We ran PBEsol on a single Au adatom on Rh(111) under 3% of biaxial compression and found that its distance to the nearest Rh atom (at its lowest site) is 2.64 Å, its height above the clean surface's outermost atom (at its lowest site) is 2.17 Å, its Bader charge (at its lowest site) is -0.13 e, its magnitude of its Hirshfeld spin moment (at its lowest site) is 0.00 μB and its energy in the hcp hollow less that in the fcc hollow is 0.048 eV.